When InKSiF6 [P312] is calculated with r²SCAN, the magnitude of C_Q(In) is 6.61 MHz, the highest nuclear quadrupole resonance frequency of indium is 1.10 MHz, the Si-site V_zz is 0.116 ×10²¹ V/m², the EFG asymmetry (Si) is 0.00, the F-site V_zz is 12.1 ×10²¹ V/m² and the EFG asymmetry (F) is 0.13. When Fe2Gd2I [P6_3/mmc] is calculated with r²SCAN, the mean atomic volume is 25 Å³/atom. We ran HSE on perovskite PdLaO3 and found that its calculated band gap E_g is 0.0 eV. When Ag2Sb3S6 [C2/m] is calculated with r²SCAN, the Im ε_inter at ħω = 0.5 eV is 13, the Im ε_inter at ħω = 0.75 eV is 3.1, the Im ε_inter at ħω = 1 eV is 1.6, the Im ε_inter at ħω = 1.25 eV is 2.3, the Im ε_inter at ħω = 1.5 eV is 6.5 and the Im ε_inter at ħω = 2 eV is 8.5. We ran r²SCAN on InCo4Sc [F-43m] and found that its average QTAIM atomic volume of Sc is 10.4 Å^3, its average QTAIM atomic volume of Co is 13.7 Å^3 and its average QTAIM atomic volume of In is 17.9 Å^3. We ran r2SCAN+rVV10 on Hg5N4 [C2/m] and found that its 5d-projected electron count per Hg site in the occupied bands is 10, its occupied Hg 5d band center relative to the valence band maximum is -6.60 eV, its 2p-projected electron count per N site in the occupied bands is 3.1 and its occupied N 2p band center relative to the valence band maximum is -8.00 eV. We ran r2SCAN+U on Ni2ZnK3F9 [P-3m1] and found that its net magnetization is 0.0 μ_B/atom. We ran r²SCAN on Ni3Cu2Al2 [C2/m] and found that its hyperbolic spectral bandwidth Δ(ħω) is 0.00 eV and its mean interband ε″ (800–2500 nm) is 37. When Al3Sr3Ge2 [Cmcm] is calculated with r²SCAN, the free-carrier plasma energy without interband screening is 2.40 eV, the smallest principal value of unscreened ħω_p is 1.23 eV, the lowest plasmon energy is 12.18 eV, the solar absorptance α_s (opaque) is 54 %, the daylight transmission at 10 nm thickness is 29 % and the hyperbolic spectral bandwidth Δ(ħω) is 0.28 eV. We ran r²SCAN on PtU2S4 [Fdd2] and found that its ⟨q_Bader⟩(Pt) is -0.30 e, its ⟨q_Bader⟩(U) is 2.10 e and its ⟨q_Bader⟩(S) is -0.97 e. When La6GeSe5 [C2/m] is calculated with r2SCAN+rVV10, the elastic stiffness C46 is 26.3 GPa. When neodymium ditelluride [P4/nmm] is calculated with r2SCAN+rVV10, the average QTAIM atomic volume of Nd is 20.7 Å^3 and the average QTAIM atomic volume of Te is 35.6 Å^3. We ran r²SCAN on MnMg8 [I4/mmm] and found that its Mg–Mg nearest-neighbor distance is 3.03 Å and its Mg–Mn nearest-neighbor distance is 3.07 Å. When Au3LaCa [Cmcm] is calculated with r²SCAN, the electronic density of states N(E_F) with SO coupling is 0.68 per eV per atom. We ran r2SCAN+rVV10 on C11H15BF2 [P-1] and found that its pressure coefficient of the band gap dE_g/dP is -135 meV/GPa, its calculated band-gap deformation potential dE_g/d ln V is 1.66 eV, its calculated change in the smallest direct energy gap per unit volumetric strain is 1.17 eV and its hydrostatic bulk modulus is 12.3 GPa. We ran r²SCAN on Sn2Ga4Sr3 [C2/m] and found that its incompressibility is 45 GPa.